Calculations on the O$_\text{N}$ defect (site 1 of 2) in triclinic In$_{4}$N$_{2}$PAs (P1, no. 1) (on 1 of 8 sublattice sites) with vdW-DF-cx (remark: doubtful: it includes the strain energy of another functional's geometry) yield a substitutional energy of -2.21 eV.
With PBEsol, we obtain for rhombohedral RbTlI$_{2}$ (R$\bar{3}$m, no. 166) an average volume per atom of 44.6 A^3/atom.
With HSE12s+SOC, we obtain for tetragonal Ca$_{3}$Ag$_{2}$(100) (P4/mbm, no. 127) (slab thickness = 8.0 Å) a work function Φ of 2.90 eV.
With PET-OMat-S (machine-learned potential), we obtain for hexagonal BaAuGe(11$\bar{2}$0) (P$\bar{6}$m2, no. 187) (slab thickness = 6.7 Å) a surface energy per unit area of 0.60 J/m^2.